Computed values

Task: estimate the transition-state theory on r²SCAN+rVV10 (no better than guessing on published processes) result for the initial uptake of (1-ethyl-1,4-cyclohexadiene)(ethylbenzene)ruthenium after the inhibitor butylphosphonic acid (100 Pa; a layer with a one-molecule gap in each cell wherever it stays, which leaves SiOCH with none) on bare Ru(0001) against SiOCH (modelled by methylated amorphous SiO<sub>2</sub> with 2.8 Si-CH<sub>3</sub> and 1.4 OH per nm²) (precursor gas at 10 Pa) (remark: this method missed its lab check on sticking probabilities; first steps on ideal surfaces, not a film's selectivity; one patch of a glass that a learned potential made; the limits are for a further step that takes 1 s or no time; the slab may have a lower form; this approach missed its lab check on selectivity; uptake on Ru(0001) may be too low; uptake on SiOCH may be too low).
Answer: log10 uptake-rate ratio, Ru(0001) over SiOCH, at 150 °C (lower bound) -42.2, log10 uptake-rate ratio, Ru(0001) over SiOCH, at 250 °C (lower bound) -33.7, upper end of the range of log10(rate on Ru(0001) / rate on SiOCH) for uptake at 150 °C -40.2 and upper end of the range of log10(rate on Ru(0001) / rate on SiOCH) for uptake at 250 °C -29.6